crystal, space group, case, theory, remark, result
RbCrSe2, "R3m, rhombohedral", "neutral Cu interstitial, 28-atom cell", LDA, -, net spin magnetisation per cell 22 Bohr magnetons; maximum local spin moment 3.321 Bohr magnetons
K2NaBP2, "C2/m, monoclinic", "Sr incorporated on the K sublattice (6-fold site), 1 in 12", r²SCAN, -, net spin magnetisation per cell 1 Bohr magnetons; maximum local spin moment 0.052 Bohr magnetons
Cs2NaMnH6, "P-3m1, trigonal", "neutral Mn vacancy defect, 60-atom cell", r²SCAN, -, net spin magnetisation per cell 13 Bohr magnetons; maximum local spin moment 2.583 Bohr magnetons
CuAl2O4, "I4_1/amd, tetragonal", "Au incorporated on the Cu sublattice, 1 in 4", HSE, -, net spin magnetisation per cell 4 Bohr magnetons; maximum local spin moment 0.836 Bohr magnetons
β-GaSe, -, "Pt incorporated on the Ga sublattice, 1 in 16", r²SCAN+D3(BJ), "doubtful: the moment doesn't fit the electron count, so bands are partly filled on this k-mesh", net spin magnetisation per cell 0.783 Bohr magnetons; maximum local spin moment 0.318 Bohr magnetons
reidite (ZrSiO4), "I4_1/a, tetragonal", "Fe incorporated on the Si sublattice, 1 in 8", N12, "doubtful: the moment doesn't fit the electron count, so bands are partly filled on this k-mesh", net spin magnetisation per cell 1.105 Bohr magnetons; maximum local spin moment 0.875 Bohr magnetons
KVCl6, "F-43m, cubic", "W incorporated on the vanadium sublattice, 1 in 4", LDA, -, net spin magnetisation per cell 1 Bohr magnetons; maximum local spin moment 0.262 Bohr magnetons
Ca5CoO6, "C2/m, monoclinic", "neutral Ca vacancy defect (site 1 of 3), 36-atom cell", LDA, -, net spin magnetisation per cell 11 Bohr magnetons; maximum local spin moment 2.798 Bohr magnetons
EuMg2H6, P4/mmm, "neutral H vacancy (14-fold site), 36-atom cell", r²SCAN+SOC, doubtful, net spin magnetisation per cell 28.91 Bohr magnetons
CrF5, "C2/c, monoclinic", "neutral F vacancy defect (site 3 of 3), 36-atom cell", rVV10, -, net spin magnetisation per cell 7 Bohr magnetons; maximum local spin moment 1.388 Bohr magnetons
Cd7S3SeTe3, "Cm, monoclinic", "Bi incorporated on the Te sublattice (site 1 of 3), 1 in 9", N12, doubtful, net spin magnetisation per cell 0.009 Bohr magnetons; maximum local spin moment 0.002 Bohr magnetons
HgGaAlS3Se, "P1, triclinic", "Tl incorporated on the Hg sublattice, 1 in 5", r²SCAN, -, net spin magnetisation per cell 1 Bohr magnetons; maximum local spin moment 0.206 Bohr magnetons
PbCd3Se2Te2, "Cm, monoclinic", "Sb incorporated on the Se sublattice (4-fold site), 1 in 8", LDA, doubtful, net spin magnetisation per cell 0.014 Bohr magnetons; maximum local spin moment 0.002 Bohr magnetons
CsTaP2O8, "C2/m, monoclinic", "neutral Cs vacancy defect, 48-atom cell", GGA-PBEsol, doubtful, net spin magnetisation per cell 1 Bohr magnetons
CsAu3S2, "P-3m1, trigonal", "Cl incorporated on the S sublattice, 1 in 12", GGA-PBEsol, -, net spin magnetisation per cell 0.959 Bohr magnetons; maximum local spin moment 0.152 Bohr magnetons
As5Te7I, "P1, triclinic", "neutral I-on-Te antisite defect (site 3 of 7), 26-atom cell", rev-vdW-DF2, "doubtful: the moment doesn't fit the electron count, so bands are partly filled on this k-mesh", net spin magnetisation per cell 0.543 Bohr magnetons; maximum local spin moment 0.087 Bohr magnetons
MgSiO3 post-perovskite, -, "Ir incorporated on the Mg sublattice, 1 in 6", GGA-PBEsol, -, net spin magnetisation per cell 1 Bohr magnetons; maximum local spin moment 0.552 Bohr magnetons
Rb3BiF6, R3, "neutral O interstitial, 30-atom cell", AK13, -, net spin magnetisation per cell 1.999 Bohr magnetons; maximum local spin moment 1.008 Bohr magnetons
Fr2MnCl4, "I4/mmm, tetragonal", "Te incorporated on the Cl sublattice (next to 1 Mn), 1 in 16", r²SCAN+rVV10, -, net spin magnetisation per cell 1 Bohr magnetons; maximum local spin moment 4.549 Bohr magnetons
MgZrSi2O7, C2, "neutral H interstitial, 33-atom cell", GGA-PBEsol, -, net spin magnetisation per cell 1 Bohr magnetons; maximum local spin moment 0.386 Bohr magnetons
NaSrBO3, "P2_1/c, monoclinic", "Pb incorporated on the Na sublattice, 1 in 8", GGA-PBEsol, -, net spin magnetisation per cell 1 Bohr magnetons; maximum local spin moment 0.139 Bohr magnetons
Ti4Cr2C3N3, "P3m1, trigonal", "P incorporated on the C sublattice (site 3 of 3), 1 in 12", HSE, -, net spin magnetisation per cell 14.64 Bohr magnetons; maximum local spin moment 2.605 Bohr magnetons
LaTaN2O, "P2_1/m, monoclinic", "Ge incorporated on the N sublattice (4-fold site), 1 in 12", GGA-PBEsol, -, net spin magnetisation per cell 1 Bohr magnetons; maximum local spin moment 0.261 Bohr magnetons
Cs3CdCl5, I4/mcm, "In substituting for Cd, 1 in 4", r²SCAN, -, net spin magnetisation per cell 1 Bohr magnetons; maximum local spin moment 0.307 Bohr magnetons